DFT results

Within rev-vdW-DF2 on r2SCAN+rVV10 geometries, the reaction La-O + H2O → La-OH + H-O of one molecule with one La-O bond in amorphous La2Si2O7 (at one 2.43 Å bond picked as typical, with the attacked La bonded to 8 O, and the leaving O to 1 Si and 2 La at angles of 108° and 157° to the bond) (remark: barely checked against measurements; a learned potential made the glass; other bonds change too; probably about 0.2 eV too low, to judge by coupled cluster on molecules; the search is unsure in glasses with a metal) is found to have an E_TS (vs. free gas + empty glass) of 0.37 eV and an energy barrier relative to the most stable pre-reaction complex at the bond of 0.17 eV.